Calculated properties

| formula | space group | functional | result |
|---|---|---|---|
| hexagonal P$_{2}$Pd$_{3}$SiTi$_{3}$ | P$\bar{6}$2m, no. 189 | r2SCAN | formation energy -0.95 eV atom⁻¹ |
| tetragonal BrCs$_{2}$I$_{5}$Mg$_{2}$ | I4/mmm, no. 139 | rev-vdW-DF2 | crystallographic density D$_{x}$ 4.48 g/cm^3 |